First-principles data

| Formula | Space group | Case | Method | Remark | Result |
|---|---|---|---|---|---|
| HfSn3Se3S5 | Cm | - | PBE+D3(BJ) | - | direction-averaged hole mass mh (harmonic mean) 0.438 mₑ; formation energy referenced to the Cm phases of Sn4Se3S5 and Hf4Se3S5 35.40 meV per atom |
| C3GeSi4 | Cm, monoclinic | - | PBEsol | - | shortest nearest-neighbor distance 1.894 Å |
| FeSe | P6_3/mmc, hexagonal | - | LDA | - | net spin moment 0.86 μ_B/atom |
| HfO4Si | I4_1/amd, tetragonal | phosphorus atom occupying an oxygen lattice site, 1 in 24 | PBE | - | substitution energy 8.38 eV |
| Ta | - | film, in (110) orientation,, about 14 Å thick, with W for the outermost Ta | PBEsol | - | average nearest-neighbor distance ⟨dNN⟩ 2.718 Å; thickness between the outermost atoms 11.20 Å; first-neighbor distance from a substitutional site to the film's host atoms 2.669 Å |
| NbSSe | P-3m1, trigonal | phosphorus atom occupying a selenium lattice site, 1 in 8 | PET-OMat-S (machine-learned potential) | doubtful: it includes the strain energy of another functional's geometry | substitution energy 1.51 eV |
| Al2InGa3P6 | Cm | - | PBEsol | doubtful | CBM effective mass 0.36 mₑ |
| rutile O2Sn(100) slab | P4_2/mnm, tetragonal | 11.9 Å film | LDA | doubtful: it includes the strain energy of another functional's geometry | surface energy 1.58 J/m2 |